Formula; Space group; System; Theory; Remark; Energy relative to the unstrained cell [meV/atom]; Mean in-plane stress, positive in tension [GPa]
Cs4HFBr2; Cmmm; -3.6% biaxial strain in (010), no Poisson relaxation; CHGNet 0.3.0+D3(BJ) (machine-learned potential); -; 12.29; -1.690
rutile MgF2; P42/mnm; +1% biaxial strain in the (001) plane, other dimensions held; PBE+D3(BJ); -; 0.899; 2.119
Cd2ZnS2Se; I-4m2; -0.5% biaxial strain in the (001) plane; Stillinger-Weber (force field); -; 0.415; -0.563
rocksalt aluminum nitride; -; biaxial ε∥ = -0.8%, (111) plane; PBE+D4; -; 2.444; -6.083
tantalum pentoxide (Ta2O5); Pmm2; biaxial ε∥ = +1%, (001) plane; SevenNet-0 (machine-learned potential); doubtful; 3.538; 4.347
In2GaAs3; P3m1; biaxial ε∥ = +3%, (0001) plane; r²SCAN+D4; -; 17.95; 3.504
Ca3MnO4; C2/m; biaxial ε∥ = +0.5%, (010) plane; rigid-ion Morse (force field); -; 0.432; 1.075
ordered Ta0.5Nb0.5C; R-3m; -1.5% biaxial strain in (0001), no Poisson relaxation; PET-OMat-S (machine-learned potential); -; 11.54; -11.34